First-principles data

IrPd₃In₄ [P4/mmm] | BLYP (remark: doubtful: it includes the strain energy of another functional's geometry) | heat of formation: -0.16 eV atom⁻¹
Cs₂Rb₂BeAs₂ [R-3m] | r²SCAN | heat of formation: -0.55 eV atom⁻¹
Sc₂MoZn₅ [I4mm] | PBEsol | heat of formation: -0.14 eV atom⁻¹
HfRh [Cmcm] | r2SCAN+rVV10 | heat of formation: -0.90 eV atom⁻¹; vs measured: HfRh (phase not stated): formation enthalpy -191.6 kJ/mol, or -0.9929 eV/atom (standard enthalpy, calorimetry at 1400 K, high-temperature mixing calorimetry)
NaCaLuF₆ [P3] | vdW-DF-cx | heat of formation: -4.09 eV atom⁻¹
Hf₃InN [Pmmm] | HSE06 (remark: doubtful: it includes the strain energy of another functional's geometry) | heat of formation: -0.81 eV atom⁻¹
Ag₃VS₃Se [R3m] | r²SCAN | heat of formation: -0.47 eV atom⁻¹
Tl₂AlGaS₄ [I-42m] | SevenNet-l3i5 (machine-learned potential) | heat of formation: -0.72 eV atom⁻¹
SnSi4Ge5 [R3m] | r²SCAN | heat of formation: 0.06 eV atom⁻¹
AuCu₂Zn [I-4m2] | r²SCAN | heat of formation: -0.12 eV atom⁻¹
Cu2Ga2SeS3 [C2] | PET-OMAD-S (machine-learned potential) | heat of formation: -0.57 eV atom⁻¹
Mg2CdZn3Te6 [P3m1] | r²SCAN | heat of formation: -0.71 eV atom⁻¹
Zr6ZnP2 [P-62m] | PBEsol | heat of formation: -0.81 eV atom⁻¹
MgLa₂GaN [P4/mmm] | PBEsol | heat of formation: -0.76 eV atom⁻¹
Au₂SnBi₂ [P2₁/m] | SG4 | heat of formation: -0.05 eV atom⁻¹
ZrIr2Cu [P4/mmm] | PET-OMat-S (machine-learned potential) | heat of formation: -0.56 eV atom⁻¹
Sc₆CoPtCu₄ [C2/m] | r²SCAN | heat of formation: -0.46 eV atom⁻¹
AuInPd₂ [Pmm2] | HSE06 | heat of formation: -0.42 eV atom⁻¹
HfAsP [P4/nmm] | PET-MAD-S 1.6 (machine-learned potential) | heat of formation: -0.91 eV atom⁻¹
Li2Ca2BrCl5 [P1] | PBEsol | heat of formation: -2.18 eV atom⁻¹
La₃H₂FCl₆ [Cm] | rVV10 | heat of formation: -2.41 eV atom⁻¹
KNbF₆ (potassium hexafluoroniobate) [Fm-3m] | PET-MAD-S 1.6 (machine-learned potential) | heat of formation: -3.40 eV atom⁻¹
Ta2NbB4 [Immm] | RPA@r2SCAN | heat of formation: -0.83 eV atom⁻¹
Mg₂Sn₂GeO₈ [C2] | MACE-MPA-0+D3(BJ) (machine-learned potential) | heat of formation: -2.18 eV atom⁻¹
KRhSe₂ [P-3m1] | PET-OMat-S (machine-learned potential) | heat of formation: -0.72 eV atom⁻¹
GaIn₄As₅ [Imm2] | r2SCAN+SOC (remark: doubtful: it includes the strain energy of another functional's geometry) | heat of formation: -0.40 eV atom⁻¹
CaH₄O₂Br₂ [C2/m] | SevenNet-0 (machine-learned potential) | heat of formation: -1.48 eV atom⁻¹
Zr₆In₃C₂As [Cm] | PBEsol | heat of formation: -0.69 eV atom⁻¹
LiTaSe₃ [R3c] | LDA (remark: doubtful: it includes the strain energy of another functional's geometry) | heat of formation: -0.77 eV atom⁻¹
M-type LuTaO4 [C2/c] | HSE06 (remark: doubtful: it includes the strain energy of another functional's geometry) | heat of formation: -3.35 eV atom⁻¹
CsKHgSe₂ [I-4m2] | LAK | heat of formation: -0.78 eV atom⁻¹
In₆PAs₃Sb₂ [P3m1] | GAM | heat of formation: -0.04 eV atom⁻¹